{"compound": "BaIr2B2", "space_group": "I4/mmm, No. 139", "system": "(001)-oriented surface", "method": "PBE", "work function [eV]": 1.99}